Computed values

Q: What does HSE06 give for BiPr3O4Br4 (Pmm2, no. 25) (remark: 4f levels left out)?
A: The calculated E_gap is 4.57 eV.

Q: What does DD-r2SCANH with spin-orbit coupling give for ZnMgS2 (P-4m2, no. 115)?
A: The calculated E_gap is 4.63 eV.

Q: What does r2SCAN give for Tb2NiRh2 (Cmce) (remark: 4f levels left out)?
A: The calculated E_gap is 0.00 eV.

Q: What does HSE06 give for LBO (LiB3O5)?
A: The calculated E_gap is 8.35 eV.
Experiment gives it a band gap of 7.75 eV (298 K, direct).

Q: What does HSE06 give for Cs2NaCrF6 (R-3m)?
A: The calculated E_gap is 5.92 eV.

Task: estimate the optB86b-vdW result for Mn3N (P6322).
Answer: calculated E_gap 0.00 eV

Q: What does HSE06 give for Mg5Se4S (Immm, no. 71)?
A: The calculated E_gap is 2.71 eV.

Task: estimate the HSE06 result for Ba6SnNb4O18 (R-3m).
Answer: calculated E_gap 4.77 eV

Task: estimate the r2SCAN result for Hf6C5S (C2/m, no. 12).
Answer: calculated E_gap 0.00 eV

Task: estimate the r2SCAN result for Pd2KP4 (I4/mmm, no. 139).
Answer: calculated E_gap 0.00 eV

Task: estimate the r2SCAN result for K4TeO5 (I4, no. 79).
Answer: calculated E_gap 2.36 eV

Task: estimate the HSE06 result for TaBi15Ba8O48 (P312, no. 149).
Answer: calculated E_gap 2.78 eV

Q: What does r2SCAN+rVV10 give for Na2K (Fd-3m, no. 227)?
A: The calculated E_gap is 0.00 eV.

Task: estimate the HSE06 result for Li5SbO5 (C2/m, no. 12).
Answer: calculated E_gap 4.99 eV

Q: What does r2SCAN+rVV10 give for rutile-type ZrO2 (P42/mnm)?
A: The calculated E_gap is 4.11 eV.
Experimentally, ZrO2 (phase not stated) has a band gap of 5.8 eV.

Q: What does HSE06 give for SnCrSbO6 (P4_2nm, no. 102)?
A: The calculated E_gap is 3.67 eV.